Computed values

interstitial N at the L1_2 Al3Sc Σ5 (210)[001] symmetric tilt grain boundary, 0.89 solute atoms/nm² | r²SCAN | shortest N-Al distance 1.93 Å | shortest N-Sc distance 2.17 Å | expansion normal to the boundary, relative to the clean one 0.05 Å
Al1 Ni1 (Pm-3m), N_{i} migration, at the top of the highest barrier on the 3D diffusion pathway, 2 Al and 2 Ni neighboring N | r²SCAN | shortest N-Al distance 1.81 Å | shortest N-Ni distance 1.87 Å | distance of N from the nearest ideal Al site 1.59 Å | length of N's hop 1.43 Å
Al2 Au1 (Fm-3m), V_Au–N complex, N coordinated by 4 Al | r²SCAN | shortest N-Al distance 1.96 Å | distance of N from the nearest ideal Au site (a vacated one) 1.22 Å